First-principles data

Task: estimate the r²SCAN+U result for ilmenite-type CuVO3 in R-3.
Answer: relative weight of four-phonon processes in the scattering of heat-conducting phonons at 300 K (r2SCAN+U Boltzmann transport) 19.8 %

Task: estimate the r²SCAN+U result for Li5VSi2O8 in P21 (temperature: 300).
Answer: relative weight of four-phonon processes in the scattering of heat-conducting phonons at 300 K (r2SCAN+U Boltzmann transport) 4.9 % and Λ_50 (r2SCAN+U phonon BTE, 300 K) 54.0 nm

Q: What does r²SCAN+U give for Ti2VO4 in C2/m (temperature: 300)?
A: The relative weight of four-phonon processes in the scattering of heat-conducting phonons at 300 K (r2SCAN+U Boltzmann transport) is 3.3 % and the Λ_50 (r2SCAN+U phonon BTE, 300 K) is 42.5 nm.

Q: What does r²SCAN+U give for NaNiIO6 in P312?
A: The relative weight of four-phonon processes in the scattering of heat-conducting phonons at 300 K (r2SCAN+U Boltzmann transport) is 10.8 %.

Task: estimate the r²SCAN+U result for Cu3SiO5 in C2/m (temperature: 300).
Answer: relative weight of four-phonon processes in the scattering of heat-conducting phonons at 300 K (r2SCAN+U Boltzmann transport) 14.7 % and Λ_50 (r2SCAN+U phonon BTE, 300 K) 42.6 nm

Task: estimate the r²SCAN+U+rVV10 result for NiV2O6 in P-1.
Answer: relative weight of four-phonon processes in the scattering of heat-conducting phonons at 300 K (r2SCAN+U Boltzmann transport) 5.0 % and Λ_50 (r2SCAN+U phonon BTE, 300 K) 38.7 nm

Q: What does r²SCAN+U give for NiV4(PO4)6 in P-1 (temperature: 300)?
A: The relative weight of four-phonon processes in the scattering of heat-conducting phonons at 300 K (r2SCAN+U Boltzmann transport) is 10.7 % and the Λ_50 (r2SCAN+U phonon BTE, 300 K) is 23.7 nm.

Task: estimate the r²SCAN+U result for FeIrO4 in P2/c (temperature: 300).
Answer: relative weight of four-phonon processes in the scattering of heat-conducting phonons at 300 K (r2SCAN+U Boltzmann transport) 2.9 % and Λ_50 (r2SCAN+U phonon BTE, 300 K) 59.0 nm

Task: estimate the r²SCAN+U result for monoclinic zinc tungsten oxide.
Answer: relative weight of four-phonon processes in the scattering of heat-conducting phonons at 300 K (r2SCAN+U Boltzmann transport) 7.4 %

Q: What does r²SCAN+U give for Cu2NiTeO6 in Ibca (temperature: 300)?
A: The relative weight of four-phonon processes in the scattering of heat-conducting phonons at 300 K (r2SCAN+U Boltzmann transport) is 16.9 % and the Λ_50 (r2SCAN+U phonon BTE, 300 K) is 9.8 nm.

Task: estimate the r²SCAN+U result for CdMnSnO4 in P4122 (temperature: 300).
Answer: relative weight of four-phonon processes in the scattering of heat-conducting phonons at 300 K (r2SCAN+U Boltzmann transport) 4.0 % and Λ_50 (r2SCAN+U phonon BTE, 300 K) 126.8 nm

Q: What does r²SCAN+U give for CaCu3Ti4O12 in Im-3?
A: The relative weight of four-phonon processes in the scattering of heat-conducting phonons at 300 K (r2SCAN+U Boltzmann transport) is 7.3 %.

Task: estimate the r²SCAN+U result for Ga4V2O9 in C2/m (temperature: 300).
Answer: relative weight of four-phonon processes in the scattering of heat-conducting phonons at 300 K (r2SCAN+U Boltzmann transport) 4.3 % and Λ_50 (r2SCAN+U phonon BTE, 300 K) 93.7 nm

Q: What does r²SCAN+U give for BaMnV2O8 in C2/c (temperature: 300)?
A: The relative weight of four-phonon processes in the scattering of heat-conducting phonons at 300 K (r2SCAN+U Boltzmann transport) is 10.9 % and the Λ_50 (r2SCAN+U phonon BTE, 300 K) is 18.3 nm.

Q: What does r²SCAN+U give for ilmenite NiTiO3 in R-3 (temperature: 300, grain: 1)?
A: The relative weight of four-phonon processes in the scattering of heat-conducting phonons at 300 K (r2SCAN+U Boltzmann transport) is 4.0 % and the Λ_50 (r2SCAN+U phonon BTE, 300 K) is 65.6 nm.

Q: What does r²SCAN+U give for NaFeSnO4 in Pnma (temperature: 300)?
A: The relative weight of four-phonon processes in the scattering of heat-conducting phonons at 300 K (r2SCAN+U Boltzmann transport) is 8.1 % and the Λ_50 (r2SCAN+U phonon BTE, 300 K) is 27.2 nm.

Task: estimate the r²SCAN+U result for Cr2MoO6 in P42/mnm (temperature: 300).
Answer: relative weight of four-phonon processes in the scattering of heat-conducting phonons at 300 K (r2SCAN+U Boltzmann transport) 2.9 %, Λ_50 (r2SCAN+U phonon BTE, 300 K) 74.5 nm and relative increase in r²SCAN+U κ_ph at T = 300 K with isotope scattering switched off 2.9 %

Task: estimate the r²SCAN+U result for CaAu2O4 in I41/a.
Answer: relative weight of four-phonon processes in the scattering of heat-conducting phonons at 300 K (r2SCAN+U Boltzmann transport) 4.0 %

Task: estimate the r²SCAN+U+rVV10 result for YMoO3 in Pnma.
Answer: relative weight of four-phonon processes in the scattering of heat-conducting phonons at 300 K (r2SCAN+U Boltzmann transport) 26.0 % and Λ_50 (r2SCAN+U phonon BTE, 300 K) 2.8 nm

Task: estimate the r²SCAN+U+rVV10 result for AlCrCl6 in C2.
Answer: relative weight of four-phonon processes in the scattering of heat-conducting phonons at 300 K (r2SCAN+U Boltzmann transport) 6.4 % and Λ_50 (r2SCAN+U phonon BTE, 300 K) 33.7 nm

Task: estimate the r²SCAN+U result for Nd4Cu2O7 in C2/m.
Answer: relative weight of four-phonon processes in the scattering of heat-conducting phonons at 300 K (r2SCAN+U Boltzmann transport) 20.0 %

Task: estimate the r²SCAN+U result for cubic double perovskite barium zinc tungstate.
Answer: relative weight of four-phonon processes in the scattering of heat-conducting phonons at 300 K (r2SCAN+U Boltzmann transport) 12.0 %

Task: estimate the r²SCAN+U result for LaMoO3 in Pnma (temperature: 300).
Answer: relative weight of four-phonon processes in the scattering of heat-conducting phonons at 300 K (r2SCAN+U Boltzmann transport) 7.8 %, Λ_50 (r2SCAN+U phonon BTE, 300 K) 46.8 nm and relative increase in r²SCAN+U κ_ph at T = 300 K with isotope scattering switched off 1.0 %

Q: What does r²SCAN+U give for inverse spinel magnesium gallium oxide in Imma?
A: The relative weight of four-phonon processes in the scattering of heat-conducting phonons at 300 K (r2SCAN+U Boltzmann transport) is 3.1 % and the normalised phonon thermal conductivity κ_ph/κ_ph,bulk at grain size d = 50 nm and T = 300 K (r2SCAN+U) is 31 %.